{"compound": "hydroxylated m-HfO2(-111) with terminal and bridging OH coverages of 2.3 and 2.3 nm⁻²", "system": "surface Hf atom (bonded to 6 O, and to O of the adsorbate; 1.8 Å below the adsorbate-free surface's top heavy atom; one of 2 alike) beside reacted tBuCOOH (split into C5H9O2 (on Hf) and H (on O)), coverage 0.76 per nm²", "method": "HSE06 ΔSCF on r2SCAN+rVV10 geometries", "remark": "its lab check passed, but had no case like this; its calibration, in a metal, may not carry over; other products may be lower; less sure for a transition metal in a compound", "Hf 4f7/2 BE (vs. E_vac of the adsorbate-free surface, one-point calibration to experiment) [eV]": 21.43}
{"compound": "SiO2(101) (α-cristobalite, single SiOH: 4.9 nm⁻²)", "system": "Hf atom (in C8H12HfNO2; bonded to N, 2 O and 5 C, and to O of the surface) of the adsorbed product of the step O-Hf(C5H5)(NMe2)2* + HCOOH → O-Hf(C5H5)(NMe2)(O2CH)* + HNMe2 (earlier: HfCp(NMe2)3 binds at O-H and loses NMe2 as HNMe2), coverage 0.61 per nm²", "method": "PBEsol ΔSCF on r2SCAN+rVV10 geometries", "remark": "its lab check passed, but had no case like this; its calibration, in a metal, may not carry over; the product may have lower forms; less sure for a transition metal in a compound", "Hf 4f7/2 BE (vs. E_vac of the adsorbate-free surface, one-point calibration to experiment) [eV]": 21.35}
{"compound": "β-Si3N4(0001) with 6.0 NH2 and 6.0 NH per nm²", "system": "Hf atom (in Cl3Hf; bonded to 3 Cl, and to 4 N of the surface) of the adsorbed product of the step N-H* + HfCl4 → N-HfCl3* + HCl, coverage 0.67 per nm²", "method": "r2SCAN ΔSCF on r2SCAN+rVV10 geometries", "remark": "its lab check passed, but had no case like this; its calibration, in a metal, may not carry over; the product may have lower forms; less sure, as electrons probably drifted into a level that the hole pulls down; less sure for a transition metal in a compound", "Hf 4f7/2 BE (vs. E_vac of the adsorbate-free surface, one-point calibration to experiment) [eV]": 20.38}